First-principles data

Within r2SCAN, LuScSi (I4/mmm, no. 139) is found to have a second-order elastic constant C33 of 212.1 GPa, a second-order elastic constant C44 of 55.15 GPa, a Poisson's ratio (Voigt–Reuss–Hill average) of 0.212, a longitudinal acoustic velocity (polycrystalline average) of 5.036 km/s, a shear sound speed (polycrystalline) of 3.045 km/s and a Debye temperature from elastic constants of 359.5 K.
Within PBEsol, ScFeB2O6 (R-3, no. 148) (remark: not the ground state) is found to have a second-order elastic constant C33 of 215.5 GPa, a second-order elastic constant C44 of 78.07 GPa, a highest spin moment of any atom of 3.978 μB, a Poisson's ratio (Voigt–Reuss–Hill average) of 0.295, a longitudinal acoustic velocity (polycrystalline average) of 8.695 km/s and a shear sound speed (polycrystalline) of 4.686 km/s.
Within PBEsol, VWRh6 (P4/mmm, no. 123) is found to have a second-order elastic constant C33 of 480.5 GPa, a second-order elastic constant C44 of 217.8 GPa, a Poisson's ratio (Voigt–Reuss–Hill average) of 0.252, a longitudinal acoustic velocity (polycrystalline average) of 6.462 km/s, a shear sound speed (polycrystalline) of 3.723 km/s and a Debye temperature from elastic constants of 515.9 K.
Ir5CuAl4 (P4/mmm, no. 123) was studied in PBEsol, where its second-order elastic constant C33 equals 388.0 GPa, its second-order elastic constant C44 equals 142.2 GPa, its Poisson's ratio (Voigt–Reuss–Hill average) equals 0.279, its longitudinal acoustic velocity (polycrystalline average) equals 5.446 km/s, its shear sound speed (polycrystalline) equals 3.015 km/s and its Debye temperature from elastic constants equals 422.9 K.
Within PBEsol, K4OCl2 (I4/mmm) is found to have a second-order elastic constant C33 of 40.71 GPa, a second-order elastic constant C44 of 7.39 GPa, a Poisson's ratio (Voigt–Reuss–Hill average) of 0.274, a longitudinal acoustic velocity (polycrystalline average) of 4.023 km/s, a shear sound speed (polycrystalline) of 2.246 km/s and a Debye temperature from elastic constants of 242.6 K.
LaNiZnGe2 (I-4m2, no. 119) was studied in PBEsol, where its second-order elastic constant C33 equals 167.8 GPa, its second-order elastic constant C44 equals 39.53 GPa, its orientationally averaged unscreened plasma frequency equals 3.852 eV, its intraband plasma frequency ω_p (E ∥ ab) equals 4.070 eV, its ħω_p,c equals 3.373 eV and its direction-averaged ρλ equals 20.15 10⁻¹⁶ Ω m².
ZrV3B8 (P6/mmm) was studied in PBEsol, where its second-order elastic constant C33 equals 489.8 GPa, its second-order elastic constant C44 equals 250.7 GPa, its Poisson's ratio (Voigt–Reuss–Hill average) equals 0.160, its longitudinal acoustic velocity (polycrystalline average) equals 10.55 km/s, its shear sound speed (polycrystalline) equals 6.714 km/s and its Debye temperature from elastic constants equals 1088 K.
Within PBEsol, Ta2RuAlN2 (P4/nmm, no. 129) is found to have a second-order elastic constant C33 of 270.1 GPa, a second-order elastic constant C44 of 10.03 GPa and a Poisson's ratio (Voigt–Reuss–Hill average) of 0.366.
MoRu4Co (R3, no. 146) was studied in PBEsol, where its second-order elastic constant C33 equals 588.9 GPa, its second-order elastic constant C44 equals 161.4 GPa, its Poisson's ratio (Voigt–Reuss–Hill average) equals 0.280, its longitudinal acoustic velocity (polycrystalline average) equals 6.787 km/s, its shear sound speed (polycrystalline) equals 3.752 km/s and its Debye temperature from elastic constants equals 527.5 K.
KH4WNS4 (I-4, no. 82) was studied in rVV10, where its second-order elastic constant C33 equals 30.01 GPa, its second-order elastic constant C44 equals 2.18 GPa and its Poisson's ratio (Voigt–Reuss–Hill average) equals 0.402.
MoNi3Zn2 (P4/mmm) was studied in PBEsol, where its second-order elastic constant C33 equals 238.0 GPa, its second-order elastic constant C44 equals 136.1 GPa, its Poisson's ratio (Voigt–Reuss–Hill average) equals 0.302, its longitudinal acoustic velocity (polycrystalline average) equals 5.813 km/s, its shear sound speed (polycrystalline) equals 3.093 km/s and its Debye temperature from elastic constants equals 450.9 K.
ScNi6P4 (P-6m2, no. 187) was studied in PBEsol, where its second-order elastic constant C33 equals 305.6 GPa, its second-order elastic constant C44 equals 72.84 GPa, its Poisson's ratio (Voigt–Reuss–Hill average) equals 0.335, its longitudinal acoustic velocity (polycrystalline average) equals 6.647 km/s, its shear sound speed (polycrystalline) equals 3.312 km/s and its Debye temperature from elastic constants equals 488.5 K.
GeSbSe3 (R3m, no. 160) was studied in r²SCAN+rVV10, where its second-order elastic constant C33 equals 37.76 GPa, its second-order elastic constant C44 equals 5.83 GPa and its Poisson's ratio (Voigt–Reuss–Hill average) equals 0.372.
ZrNbSi2Sb2 (P4mm) was studied in PBEsol, where its second-order elastic constant C33 equals 242.3 GPa, its second-order elastic constant C44 equals 113.3 GPa, its Poisson's ratio (Voigt–Reuss–Hill average) equals 0.200, its longitudinal acoustic velocity (polycrystalline average) equals 6.071 km/s, its shear sound speed (polycrystalline) equals 3.717 km/s and its Debye temperature from elastic constants equals 459.4 K.
chalcopyrite MgSnAs2 was studied in PBEsol, where its second-order elastic constant C33 equals 68.07 GPa, its second-order elastic constant C44 equals 30.49 GPa, its Poisson's ratio (Voigt–Reuss–Hill average) equals 0.316, its longitudinal acoustic velocity (polycrystalline average) equals 4.256 km/s, its shear sound speed (polycrystalline) equals 2.207 km/s and its Debye temperature from elastic constants equals 243.4 K.
Within PBEsol, Ti4RuAlN2 (P-6m2, no. 187) is found to have a second-order elastic constant C33 of 378.0 GPa, a second-order elastic constant C44 of 24.15 GPa and a Poisson's ratio (Voigt–Reuss–Hill average) of 0.344.
Within PBEsol, Sc2PdSi2 (P4/mbm) is found to have a second-order elastic constant C33 of 200.1 GPa, a second-order elastic constant C44 of 96.95 GPa, a Poisson's ratio (Voigt–Reuss–Hill average) of 0.243, a longitudinal acoustic velocity (polycrystalline average) of 6.818 km/s, a shear sound speed (polycrystalline) of 3.974 km/s and a Debye temperature from elastic constants of 515.1 K.
Mg3ZrRh4 (R-3m, no. 166) was studied in PBEsol, where its second-order elastic constant C33 equals 253.7 GPa, its second-order elastic constant C44 equals 60.84 GPa, its Poisson's ratio (Voigt–Reuss–Hill average) equals 0.301, its longitudinal acoustic velocity (polycrystalline average) equals 5.434 km/s, its shear sound speed (polycrystalline) equals 2.900 km/s and its Debye temperature from elastic constants equals 388.8 K.
SrGaAs (P3m1, no. 156) was studied in PBEsol, where its second-order elastic constant C33 equals 53.72 GPa, its second-order elastic constant C44 equals 37.28 GPa, its Poisson's ratio (Voigt–Reuss–Hill average) equals 0.276, its longitudinal acoustic velocity (polycrystalline average) equals 3.897 km/s, its shear sound speed (polycrystalline) equals 2.169 km/s and its Debye temperature from elastic constants equals 245.1 K.
Rb2NaNbO4 (I-42m, no. 121) was studied in PBEsol, where its second-order elastic constant C33 equals 81.35 GPa, its second-order elastic constant C44 equals 1.13 GPa and its Poisson's ratio (Voigt–Reuss–Hill average) equals 0.425.
Within HSE06, La3FeSb (P4mm) is found to have a second-order elastic constant C33 of 108.9 GPa, a second-order elastic constant C44 of 29.87 GPa, a Poisson's ratio (Voigt–Reuss–Hill average) of 0.258, a longitudinal acoustic velocity (polycrystalline average) of 3.490 km/s, a shear sound speed (polycrystalline) of 1.995 km/s and a Debye temperature from elastic constants of 215.1 K.
Within PBEsol, RbAgSe (P4/nmm) is found to have a second-order elastic constant C33 of 37.68 GPa, a second-order elastic constant C44 of 10.28 GPa, a Poisson's ratio (Voigt–Reuss–Hill average) of 0.294, a longitudinal acoustic velocity (polycrystalline average) of 2.803 km/s, a shear sound speed (polycrystalline) of 1.514 km/s and a Debye temperature from elastic constants of 167.7 K.
Within PBEsol, Ta8SiGe3 (P422, no. 89) is found to have a second-order elastic constant C33 of 304.7 GPa, a second-order elastic constant C44 of 126.8 GPa, a Poisson's ratio (Voigt–Reuss–Hill average) of 0.295, a longitudinal acoustic velocity (polycrystalline average) of 4.980 km/s, a shear sound speed (polycrystalline) of 2.683 km/s and a Debye temperature from elastic constants of 351.5 K.
LaRhNiGa2 (I-4m2, no. 119) was studied in HSE06, where its second-order elastic constant C33 equals 138.6 GPa, its second-order elastic constant C44 equals 53.15 GPa, its Poisson's ratio (Voigt–Reuss–Hill average) equals 0.303, its longitudinal acoustic velocity (polycrystalline average) equals 4.543 km/s, its shear sound speed (polycrystalline) equals 2.415 km/s and its Debye temperature from elastic constants equals 305.2 K.
Within PBEsol, InAl3N2As2 (P3m1) is found to have a second-order elastic constant C33 of 194.5 GPa, a second-order elastic constant C44 of 34.82 GPa, a Poisson's ratio (Voigt–Reuss–Hill average) of 0.331, a Vickers hardness predicted by an empirical model of 5.629 GPa, a longitudinal acoustic velocity (polycrystalline average) of 5.766 km/s and a shear sound speed (polycrystalline) of 2.896 km/s.
VNbCN (P4/nmm) was studied in PBEsol, where its second-order elastic constant C33 equals 584.8 GPa, its second-order elastic constant C44 equals 138.5 GPa, its Poisson's ratio (Voigt–Reuss–Hill average) equals 0.249, its longitudinal acoustic velocity (polycrystalline average) equals 8.762 km/s, its shear sound speed (polycrystalline) equals 5.062 km/s and its Debye temperature from elastic constants equals 782.6 K.
Within PBEsol, Na2KPO4 (I-42m) is found to have a second-order elastic constant C33 of 48.31 GPa, a second-order elastic constant C44 of 29.40 GPa, a Poisson's ratio (Voigt–Reuss–Hill average) of 0.291, a longitudinal acoustic velocity (polycrystalline average) of 5.457 km/s, a shear sound speed (polycrystalline) of 2.961 km/s and a Debye temperature from elastic constants of 408.9 K.
BaCo2C2 (I4/mmm, no. 139) was studied in HSE06, where its second-order elastic constant C33 equals 222.8 GPa, its second-order elastic constant C44 equals 49.11 GPa, its Poisson's ratio (Voigt–Reuss–Hill average) equals 0.244, its longitudinal acoustic velocity (polycrystalline average) equals 6.059 km/s, its shear sound speed (polycrystalline) equals 3.526 km/s and its Debye temperature from elastic constants equals 494.0 K.
Within HSE06, La3AuIn2 (P4/mmm, no. 123) is found to have a second-order elastic constant C33 of 86.85 GPa, a second-order elastic constant C44 of 31.17 GPa, a Poisson's ratio (Voigt–Reuss–Hill average) of 0.293, a longitudinal acoustic velocity (polycrystalline average) of 3.330 km/s, a shear sound speed (polycrystalline) of 1.801 km/s and a Debye temperature from elastic constants of 193.5 K.
Ti3Ir2Ga3 (P-62m, no. 189) was studied in PBEsol, where its second-order elastic constant C33 equals 286.2 GPa, its second-order elastic constant C44 equals 96.42 GPa, its Poisson's ratio (Voigt–Reuss–Hill average) equals 0.297, its longitudinal acoustic velocity (polycrystalline average) equals 5.184 km/s, its shear sound speed (polycrystalline) equals 2.784 km/s and its Debye temperature from elastic constants equals 371.5 K.
BaAg2Si2 (I4/mmm) was studied in PBEsol, where its second-order elastic constant C33 equals 127.6 GPa, its second-order elastic constant C44 equals 54.94 GPa, its Poisson's ratio (Voigt–Reuss–Hill average) equals 0.267, its longitudinal acoustic velocity (polycrystalline average) equals 4.574 km/s, its shear sound speed (polycrystalline) equals 2.581 km/s and its Debye temperature from elastic constants equals 310.5 K.
Within r2SCAN, hexagonal tungsten mononitride (P-6m2, no. 187) is found to have a second-order elastic constant C33 of 726.2 GPa, a second-order elastic constant C44 of 124.0 GPa, a Poisson's ratio (Voigt–Reuss–Hill average) of 0.307, a longitudinal acoustic velocity (polycrystalline average) of 6.308 km/s, a shear sound speed (polycrystalline) of 3.331 km/s and a Debye temperature from elastic constants of 510.5 K.